Compound & Space group & Case & Theory & Result \\
\hline
SrLaNb2O6 & #121 & - & HSE & mean density of states in a window of roughly ±0.2 eV centred on EF 0.283 states/eV per atom \\
SrYZn2Ga2 & #164 & - & HISS & mean density of states in a window of roughly ±0.2 eV centred on EF 0.313 states/eV per atom \\
Zr2Ag3Ge & #25 & - & HSE & mean density of states in a window of roughly ±0.2 eV centred on EF 0.305 states/eV per atom \\
Fe2CrCSn & #123 & - & mBEEF & mean density of states in a window of roughly ±0.2 eV centred on EF 0.668 states/eV per atom; spin polarization near the Fermi level -30.45 %; largest atomic spin magnetic moment 2.522 μB \\
LuGa2Ge2 & #139 & - & HISS & mean density of states in a window of roughly ±0.2 eV centred on EF 0.308 states/eV per atom \\
Ta3Sn & #223 & biaxially strained by -3.6% in the (001) plane & WC & mean density of states in a window of roughly ±0.2 eV centred on EF 0.984 states/eV per atom \\
NbRhCo4 & #216 & - & r²SCAN+rVV10 & mean density of states in a window of roughly ±0.2 eV centred on EF 0.984 states/eV per atom; spin polarization near the Fermi level -55.21 %; largest atomic spin magnetic moment 1.893 μB \\
NiCu2Al3 & P-3m1 & - & M11-L & mean density of states in a window of roughly ±0.2 eV centred on EF 0.192 states/eV per atom \\
TaVNi6 & #65 & - & r²SCAN & mean density of states in a window of roughly ±0.2 eV centred on EF 0.525 states/eV per atom \\
MoWC2 & #194 & - & GGA-PBEsol & mean density of states in a window of roughly ±0.2 eV centred on EF 0.271 states/eV per atom \\
WRuCoNi & #47 & biaxially strained by +2% in the (001) plane & WC & mean density of states in a window of roughly ±0.2 eV centred on EF 0.771 states/eV per atom; Fermi velocity averaged over the Fermi surface 2.654 10⁵ m/s; spin polarization near the Fermi level -31.59 %; largest atomic spin magnetic moment 0.578 μB \\
W3Ru & #225 & - & r²SCAN+rVV10 & mean density of states in a window of roughly ±0.2 eV centred on EF 0.995 states/eV per atom; Fermi velocity averaged over the Fermi surface 4.296 10⁵ m/s \\
HfVCN & Pmn21 & - & DFT-LDA & mean density of states in a window of roughly ±0.2 eV centred on EF 0.354 states/eV per atom \\
VRuCoSi3 & #160 & 6 GPa & DFT-LDA & mean density of states in a window of roughly ±0.2 eV centred on EF 0.711 states/eV per atom \\
CeCuOS & P4/nmm & - & GGA-PBEsol & mean density of states in a window of roughly ±0.2 eV centred on EF 1.543 states/eV per atom; spin polarization near the Fermi level 94.99 %; largest atomic spin magnetic moment 0.776 μB \\
Rh3NiGa2 & #10 & using the Rh3PtGa2 cell parameters & HSE & mean density of states in a window of roughly ±0.2 eV centred on EF 0.342 states/eV per atom; spin polarization near the Fermi level -13.39 %; largest atomic spin magnetic moment 1.336 μB \\